DFT results

| Formula | Space group | Functional | ε_1 at 633 nm | Imaginary part of the relative permittivity at 633 nm |
|---|---|---|---|---|
| Hf6GeBi2 | P-62m | r2SCAN | 6.4 | 30 |
| hexagonal calcium magnesium aluminum germanide (Ca3MgAl3Ge2) | P-62m, hexagonal | r2SCAN | 0.97 | 28 |
| Ti8Nb | I4/mmm | r2SCAN | -2.3 | 19 |
| orthorhombic intermetallic Ti3Nb2Rh | Cmmm, orthorhombic | r2SCAN | -4.2 | 28 |
| monoclinic La6C2NSe3 | C2/m, monoclinic | r2SCAN | 5.4 | 4.4 |
| tetragonal hafnium titanium gold carbide (HfTi2AuC) | P4/mmm, tetragonal | r2SCAN | 8.9 | 21 |
| tetragonal intermetallic Ti2NbZn3 | P4/mmm, tetragonal | r2SCAN | 2.3 | 19 |
| tetragonal intermetallic SrY3Zn4 | P4/mmm, tetragonal | r2SCAN | 0.51 | 17 |
| CsCl-type OsSi | - | r2SCAN | 8.7 | 4.0 |
| SrIr3 | R-3m | r2SCAN | -8.3 | 31 |
| tetragonal intermetallic Ba2MgRh4Sn3 | P-4m2, tetragonal | r2SCAN | -1.0 | 15 |
| YGaBr | P-3m1 | r2SCAN+rVV10 | 8.3 | 23 |
| orthorhombic intermetallic SrMg6Ag6 | Immm, orthorhombic | r2SCAN | -18 | 5.9 |
| ScVCo | Imma | r2SCAN | -4.0 | 28 |
| tetragonal intermetallic Pd4Au3In | I4/mmm, tetragonal | r2SCAN | -8.5 | 18 |
| YPt6Ge | P4/mmm | r2SCAN | 7.7 | 27 |